First-principles data

We ran r2SCAN on an O atom (bonded to 4 Zn; 2.94 Å from the defect) at an O vacancy (charge 0; the missing O was bonded to 2 In and 2 Zn; nearest metals In at 1.7 Å, Zn at 2.1 Å, Zn at 2.4 Å, In at 2.6 Å and Zn at 3.2 Å) in indium zinc oxide (amorphous, 1 In per 2 Zn) (remark: such values missed their lab check; a learned potential made the glass; it may ionize in a larger cell) and found that its nuclear quadrupole coupling constant C_Q of ¹⁷O is 2.33 MHz and its quadrupolar asymmetry parameter ηQ is 0.80.

When an O atom (bonded to 3 Zn; to 4 Zn without the defect; 3.89 Å from the defect) at interstitial H (charge +1; as a hydroxyl; nearest metals Zn at 2.2 Å, Zn at 2.3 Å, Zn at 2.4 Å, Zn at 2.5 Å and Zn at 2.6 Å) in indium zinc oxide (amorphous, 1 In per 5 Zn) is calculated with HSE06 on r²SCAN geometries (remark: such values missed their lab check; a learned potential made the glass), the nuclear quadrupole coupling constant C_Q of ¹⁷O is 3.40 MHz.

When an O atom (bonded to 1 Ga and 3 Zn; 3.89 Å from the defect) at an O vacancy with one H 2.5 Å away (charge -1; as H on metal; the missing O was bonded to 1 Ga and 2 Zn; the metals nearest to the vacant site are Zn at 1.3 Å, Ga at 1.7 Å, Ga at 2.8 Å, Zn at 2.9 Å and Zn at 3.4 Å) in amorphous 1:3:6 indium-gallium-zinc oxide is calculated with r2SCAN (remark: such values missed their lab check; a learned potential made the glass; metals trap two of the electrons, and in HSE06 such forms are almost never as stable as charge +1), the nuclear quadrupole coupling constant C_Q of ¹⁷O is 3.14 MHz and the quadrupolar asymmetry parameter ηQ is 0.55.

We ran r2SCAN on an O atom (bonded to 3 Zn at 1.90 to 1.96 Å) in amorphous In-Zn oxide (In:Zn = 1:3) (defect-free, quenched sample 6) (remark: such values missed their lab check; a learned potential made the glass) and found that its nuclear quadrupole coupling constant C_Q of ¹⁷O is -1.91 MHz and its quadrupolar asymmetry parameter ηQ is 0.69.

When an O atom (bonded to 2 Ga and 1 Zn; 3.18 Å from the defect) at an O vacancy (charge +2; the missing O was bonded to 4 Zn; nearest metals Zn at 2.2 Å, Zn at 2.5 Å, Zn at 2.6 Å, Ga at 3.3 Å and Ga at 3.6 Å) in amorphous 1:1:2 indium-gallium-zinc oxide is calculated with LAK on r²SCAN geometries (remark: such values missed their lab check; a learned potential made the glass), the nuclear quadrupole coupling constant C_Q of ¹⁷O is 5.10 MHz.

When an O atom (bonded to 1 In and 2 Zn at 1.90 to 2.11 Å) in amorphous 2:1:3 indium-gallium-zinc oxide (defect-free, quenched sample 4) is calculated with HSE06 on r²SCAN geometries (remark: such values missed their lab check; a learned potential made the glass), the nuclear quadrupole coupling constant C_Q of ¹⁷O is 3.72 MHz.

When an O atom (bonded to 3 In and 1 Ga; 3.70 Å from the defect) at an O vacancy (charge +2; the missing O was bonded to 2 In and 2 Zn; nearest metals Zn at 2.1 Å, In at 2.2 Å, In at 2.4 Å, Zn at 3.1 Å and In at 3.8 Å) in amorphous 3:1:1 indium-gallium-zinc oxide is calculated with r2SCAN (remark: such values missed their lab check; a learned potential made the glass), the nuclear quadrupole coupling constant C_Q of ¹⁷O is 3.66 MHz and the quadrupolar asymmetry parameter ηQ is 0.78.

When an O atom (bonded to 3 In and 1 Ga; 3.11 Å from the defect) at interstitial H (charge -1; as H on metal; nearest metals In at 2.0 Å, In at 2.0 Å, Ga at 3.0 Å, Ga at 3.2 Å and In at 3.5 Å) in amorphous In-Ga oxide (In:Ga = 2:1) is calculated with LAK on r²SCAN geometries (remark: such values missed their lab check; a learned potential made the glass; usually not the lowest form at this charge; includes a lasting rearrangement of the glass), the nuclear quadrupole coupling constant C_Q of ¹⁷O is 2.79 MHz.

We ran r2SCAN on an O atom (bonded to 2 In, 1 Ga and 1 Zn; to 1 In, 1 Ga and 1 Zn without the defect; 2.65 Å from the defect) at an O vacancy with one H 3.7 Å away (charge -1; as H on metal; the missing O was bonded to 1 In, 1 Ga and 2 Zn; the metals nearest to the vacant site are Ga at 1.2 Å, Ga at 1.7 Å, Ga at 2.8 Å, Zn at 3.0 Å and In at 3.3 Å) in InGaZnO₄ quenched into the amorphous state at 3 K ps⁻¹ (remark: such values missed their lab check; a learned potential made the glass; it may ionize in a larger cell; metals trap two of the electrons, and in HSE06 such forms are almost never as stable as charge +1) and found that its nuclear quadrupole coupling constant C_Q of ¹⁷O is -2.89 MHz and its quadrupolar asymmetry parameter ηQ is 0.78.

We ran r2SCAN on an O atom (bonded to 3 Ga; 3.06 Å from the defect) at interstitial H (charge +1; as a hydroxyl; nearest metals Ga at 2.5 Å, Ga at 2.6 Å, Ga at 3.1 Å, Ga at 3.4 Å and Ga at 3.5 Å) in amorphous Ga-Zn oxide (Ga:Zn = 5:1) (remark: such values missed their lab check; a learned potential made the glass) and found that its nuclear quadrupole coupling constant C_Q of ¹⁷O is 4.89 MHz and its quadrupolar asymmetry parameter ηQ is 0.49.

When an O atom (bonded to 3 In; 3.32 Å from the defect) at interstitial H (charge +1; as a hydroxyl; nearest metals In at 2.6 Å, In at 2.6 Å, In at 2.6 Å, In at 2.8 Å and In at 3.2 Å) in indium gallium oxide (amorphous, 3 In per 1 Ga) is calculated with r2SCAN (remark: such values missed their lab check; a learned potential made the glass; includes a lasting rearrangement of the glass), the nuclear quadrupole coupling constant C_Q of ¹⁷O is 6.08 MHz and the quadrupolar asymmetry parameter ηQ is 0.41.

We ran HSE06 on r²SCAN geometries on an O atom (bonded to 3 Ga; 3.40 Å from the defect) at an O vacancy (charge +2; the missing O was bonded to 3 Ga; nearest metals Ga at 1.6 Å, Ga at 2.0 Å, Ga at 2.1 Å, Ga at 3.6 Å and Ga at 3.6 Å) in a-Ga₂O₃ (remark: such values missed their lab check; a learned potential made the glass; includes a lasting rearrangement of the glass) and found that its nuclear quadrupole coupling constant C_Q of ¹⁷O is 4.77 MHz.

When an O atom (bonded to 3 Ga; 2.95 Å from the defect) at an O vacancy holding one H (charge +1; as H on metal; the missing O was bonded to 3 Ga; nearest metals Ga at 1.8 Å, Ga at 1.8 Å, Ga at 3.3 Å, Ga at 3.4 Å and Ga at 3.4 Å) in amorphous 1:3:2 indium-gallium-zinc oxide is calculated with HSE06 on r²SCAN geometries (remark: such values missed their lab check; a learned potential made the glass), the nuclear quadrupole coupling constant C_Q of ¹⁷O is 5.61 MHz.

We ran LAK on r²SCAN geometries on an O atom (bonded to 4 In; 3.27 Å from the defect) at an O vacancy with one H 3.3 Å away (charge -1; as H on metal; the missing O was bonded to 3 In and 1 Zn; the metals nearest to the vacant site are In at 1.8 Å, In at 1.9 Å, In at 2.0 Å, In at 3.4 Å and In at 3.5 Å) in indium zinc oxide (amorphous, 2 In per 1 Zn) (remark: such values missed their lab check; a learned potential made the glass; metals trap two of the electrons, and in HSE06 such forms are almost never as stable as charge +1) and found that its nuclear quadrupole coupling constant C_Q of ¹⁷O is 2.88 MHz.

We ran HSE06 on r²SCAN geometries on an O atom (bonded to 2 Ga and 2 Zn; 3.84 Å from the defect) at interstitial H (charge -1; as H on metal; nearest metals Ga at 1.6 Å, Zn at 2.5 Å, Zn at 3.0 Å, Zn at 3.1 Å and Zn at 3.2 Å) in gallium zinc oxide (amorphous, 2 Ga per 1 Zn) (remark: such values missed their lab check; a learned potential made the glass; usually not the lowest form at this charge) and found that its nuclear quadrupole coupling constant C_Q of ¹⁷O is 4.23 MHz.

When an O atom (bonded to 2 In and 1 Zn; 2.71 Å from the defect) at an O vacancy holding one H (charge -1; as H on metal; the missing O was bonded to 3 In and 1 Zn; nearest metals In at 2.1 Å, In at 2.1 Å, Zn at 2.2 Å, In at 2.6 Å and Zn at 3.7 Å) in amorphous 10:1:1 indium-gallium-zinc oxide is calculated with HSE06 on r²SCAN geometries (remark: such values missed their lab check; a learned potential made the glass; it may ionize in a larger cell; metals trap two of the electrons, and in HSE06 such forms are almost never as stable as charge +1), the nuclear quadrupole coupling constant C_Q of ¹⁷O is 4.37 MHz.

When an O atom (bonded to 1 Ga and 2 Zn at 1.82 to 1.96 Å) in amorphous 1:2:1 indium-gallium-zinc oxide (defect-free, quenched sample 6) is calculated with r2SCAN (remark: such values missed their lab check; a learned potential made the glass), the nuclear quadrupole coupling constant C_Q of ¹⁷O is 4.50 MHz and the quadrupolar asymmetry parameter ηQ is 0.78.

We ran LAK on r²SCAN geometries on an O atom (bonded to 2 In and 1 Ga; 2.47 Å from the defect) at an O vacancy holding one H (charge +1; as H on metal; the missing O was bonded to 1 In and 2 Ga; nearest metals Ga at 1.8 Å, Ga at 1.9 Å, In at 2.1 Å, Ga at 3.0 Å and Ga at 3.3 Å) in amorphous In-Ga oxide (In:Ga = 1:2) (remark: such values missed their lab check; a learned potential made the glass) and found that its nuclear quadrupole coupling constant C_Q of ¹⁷O is 5.74 MHz.

When an O atom (bonded to 2 Ga and 2 Zn at 1.87 to 2.25 Å) in amorphous Ga-Zn oxide (Ga:Zn = 1:2) (defect-free, quenched sample 7) is calculated with r2SCAN (remark: such values missed their lab check; a learned potential made the glass), the nuclear quadrupole coupling constant C_Q of ¹⁷O is -3.98 MHz and the quadrupolar asymmetry parameter ηQ is 0.58.

When an O atom (of a hydroxyl; neighbours Ga at 2.10 Å (which has 5 O), In at 2.19 Å (6 O), In at 2.28 Å (6 O); H at 0.975 Å; 0.98 Å from the defect) at interstitial H (charge +1; as a hydroxyl; nearest metals In at 2.5 Å, Ga at 2.7 Å, In at 2.7 Å, In at 2.8 Å and Ga at 2.9 Å) in amorphous In-Ga oxide (In:Ga = 1:1) is calculated with r2SCAN (remark: such values missed their lab check; a learned potential made the glass), the nuclear quadrupole coupling constant C_Q of ¹⁷O is -5.35 MHz and the quadrupolar asymmetry parameter ηQ is 0.61.

We ran r2SCAN on an O atom (bonded to 1 Ga and 2 Zn; 2.87 Å from the defect) at interstitial H (charge -1; as H on metal; nearest metals Zn at 1.6 Å, Zn at 2.2 Å, Zn at 2.4 Å, Zn at 2.8 Å and Ga at 2.8 Å) in gallium zinc oxide (amorphous, 1 Ga per 1 Zn) (remark: such values missed their lab check; a learned potential made the glass; usually not the lowest form at this charge; includes a lasting rearrangement of the glass) and found that its nuclear quadrupole coupling constant C_Q of ¹⁷O is -4.46 MHz and its quadrupolar asymmetry parameter ηQ is 0.87.

When an O atom (bonded to 1 Ga and 3 Zn; 2.94 Å from the defect) at an O vacancy holding two H (charge +2; as one H on metal and a hydroxyl; the missing O was bonded to 4 Zn; nearest metals Zn at 1.9 Å, Zn at 2.0 Å, Zn at 2.4 Å, Zn at 2.7 Å and Zn at 3.5 Å) in gallium zinc oxide (amorphous, 1 Ga per 5 Zn) is calculated with HSE06 on r²SCAN geometries (remark: such values missed their lab check; a learned potential made the glass), the nuclear quadrupole coupling constant C_Q of ¹⁷O is -2.53 MHz.

When an O atom (bonded to 2 In and 2 Ga; to 2 In, 1 Ga and 1 Zn without the defect; 2.57 Å from the defect) at interstitial H (charge -1; as H on metal; nearest metals In at 1.8 Å, Zn at 1.9 Å, Ga at 2.3 Å, In at 2.6 Å and In at 3.5 Å) in amorphous 2:3:1 indium-gallium-zinc oxide is calculated with r2SCAN (remark: such values missed their lab check; a learned potential made the glass; usually not the lowest form at this charge; includes a lasting rearrangement of the glass), the nuclear quadrupole coupling constant C_Q of ¹⁷O is -2.38 MHz and the quadrupolar asymmetry parameter ηQ is 0.87.

When an O atom (bonded to 1 In, 1 Ga and 2 Zn; 2.51 Å from the defect) at interstitial H (charge -1; as H on metal; nearest metals In at 1.8 Å, Ga at 2.2 Å, Zn at 2.6 Å, Zn at 2.7 Å and Ga at 2.9 Å) in amorphous 5:1:6 indium-gallium-zinc oxide is calculated with LAK on r²SCAN geometries (remark: such values missed their lab check; a learned potential made the glass; usually not the lowest form at this charge; the sign means little, as η is near 1), the nuclear quadrupole coupling constant C_Q of ¹⁷O is 1.54 MHz.